Calculated properties

Task: estimate the DFT (r2SCAN) result for the Zr3Cu4Ge4 (121) surface (space group Immm) (remark: on (121), nearest to Cu).
Answer: r2SCAN dissociative adsorption energy of NH3 (adjacent fragments) -1.73 eV